Formula & Symmetry & Method & Result \\
\hline
monoclinic Sc4GeO8 & C2/m & r2SCAN & mean bond length at the Sc site for 4-fold coordination 2.052 Å \\
monoclinic La3ScSe4O4 & C2 & r2SCAN & mean bond length at the Sc site for 4-fold coordination 2.159 Å; mean bond length at the La site for 4-fold coordination 2.437 Å \\
monoclinic LiScSSe & Cc & HSE06 & mean bond length at the Sc site for 4-fold coordination 2.506 Å \\
monoclinic Li2ZnSc2Se4S & Cm & r2SCAN & mean bond length at the Sc site for 4-fold coordination 2.551 Å \\